Simulation summary

RhCo3Ni2Al6(001) surface (C2/m, no. 12), 6.1 Å slab by HSE06 (remark: doubtful) → WF 4.7 eV